Calculated properties

r2SCAN for the defects, against the other code's G0W0 band edges gives HfO4Sn [Pmmm] a n-type doping limit below G0W0's conduction-band bottom of -1.17 eV.
r2SCAN for the defects, against the other code's G0W0 band edges gives K3SbO [P1] a n-type doping limit below G0W0's conduction-band bottom of 0.75 eV.